Calculated properties

When gamma-PbCsI3 is calculated with HSE06 hybrid DFT, the calculated band gap is 3.25 eV.